Simulation summary

Fe2GaAs2 (Pm) | r2SCAN | shear modulus μ 29 GPa | elastic modulus 75 GPa
Cr2Mn3As3 (I4/mmm) | r2SCAN | shear modulus μ 34 GPa | elastic modulus 88 GPa
InRhS3 (I4_1/amd) | r2SCAN | shear modulus μ 32 GPa | elastic modulus 84 GPa
Ti3VMoC5 (R3m) | r2SCAN | shear modulus μ 215 GPa | elastic modulus 518 GPa
Ni3Be2Zn (P4/mmm) | r2SCAN | shear modulus μ 106 GPa | elastic modulus 268 GPa
Cu21OTe16 (Pm) | r2SCAN | shear modulus μ 19 GPa | elastic modulus 51 GPa
YbPdSn2 (Cmcm) | r2SCAN | shear modulus μ 28 GPa | elastic modulus 74 GPa
MgAgAu14 (P4/mmm) | r²SCAN+rVV10 | shear modulus μ 25 GPa | elastic modulus 71 GPa